| compound | system | method | remark | result |
|---|---|---|---|---|
| pristine Mo(110) | C atom (bonded to 3 H and N) of intact adsorbed HNEtMe, 0.89 nm⁻² coverage | r²SCAN ΔSCF on r²SCAN+rVV10 geometries | its lab check passed, but had no case like this | C 1s BE (vs. E<sub>F</sub>, one-point calibration to experiment) 285.86 eV |
| bare anatase TiO2(101) | C atom (bonded to 3 F and C) of intact adsorbed CF3COOH, coverage 0.86 per nm² | HSE06 ΔSCF on r²SCAN+rVV10 geometries | its lab check passed, but had no case like this | C 1s binding energy (referenced to the vacuum level of the adsorbate-free surface, calibrated to one measured line) 298.37 eV |
| Ge(100)-(2×1):H,OH with one of each on every dimer and all OH along the same edge of the row | C atom (in C5H2F6O2; bonded to H and 2 C) of reacted hexafluoroacetylacetone (enol) (turned into C5H3F6O3 (with OH from the slab, on Ge)), 0.78 nm⁻² coverage | HSE06 ΔSCF on r²SCAN+rVV10 geometries | its lab check passed, but had no case like this; other products may be lower | C 1s binding energy (referenced to the vacuum level of the adsorbate-free surface, calibrated to one measured line) 289.58 eV |
| C-type (bixbyite) Y<sub>2</sub>O<sub>3</sub>(111) without adsorbates | C atom (in C5HF6O2; bonded to H and 2 C) of reacted hexafluoroacetylacetone (enol) (split into C5HF6O2 (on Y) and H (on O)), 0.52 nm⁻² coverage | PBEsol ΔSCF on r²SCAN+rVV10 geometries | its lab check passed, but had no case like this; other products may be lower; less sure, as electrons probably drifted into a level that the hole pulls down | C 1s binding energy (referenced to the vacuum level of the adsorbate-free surface, calibrated to one measured line) 290.30 eV |
| AlN(10-10) with one OH adsorbed at each top-layer Al site and one H at each top-layer N site | C atom (in C8H25HfN4; bonded to 3 H and N; one of 8 alike) of reacted Hf(NMe2)4 (split into C6H18HfN3 (on O) and C2H7N (with H from the slab, with no bond to the surface)), 1.08 nm⁻² coverage | HSE06 ΔSCF on r²SCAN+rVV10 geometries | its lab check passed, but had no case like this; the surface is metastable, as it has a lower form; other products may be lower | C 1s binding energy (referenced to the vacuum level of the adsorbate-free surface, calibrated to one measured line) 289.91 eV |
| InGaZnO<sub>4</sub> (amorphous, 6.9 surface OH per nm²) | C atom (in C8H23N2Si; bonded to 2 H, N and C; one of 4 alike) of reacted SiH2(NEt2)2 (turned into C8H23N2Si (with H from the slab, on Ga and O)), 0.43 nm⁻² coverage | r²SCAN ΔSCF on r²SCAN+rVV10 geometries | its lab check passed, but had no case like this; one small patch, and a learned potential made the glass; the surface is metastable, as it has a lower form; other products may be lower | C 1s binding energy (referenced to the vacuum level of the adsorbate-free surface, calibrated to one measured line) 290.76 eV |
| bare cubic TaN(100), distorted | C atom (bonded to 3 H and N; one of 2 alike) of intact adsorbed HNMe2, coverage 0.65 per nm² | RPBE ΔSCF on r²SCAN+rVV10 geometries | its lab check passed, but had no case like this; the thin slab distorts; the surface is metastable, as it has a lower form; the slab is probably too thin, so it may be 0.4 eV off | C 1s BE (vs. E<sub>F</sub>, one-point calibration to experiment) 286.88 eV |
| clean (001) face of ZrO<sub>2</sub> in the monoclinic phase | C atom (in C2H5S; bonded to 3 H and C) of reacted EtSH (split into C2H5S (on Zr) and H (on O)), 0.93 nm⁻² coverage | PBEsol ΔSCF on r²SCAN+rVV10 geometries | its lab check passed, but had no case like this; the surface is metastable, as it has a lower form; other products may be lower | C 1s binding energy (referenced to the vacuum level of the adsorbate-free surface, calibrated to one measured line) 289.94 eV |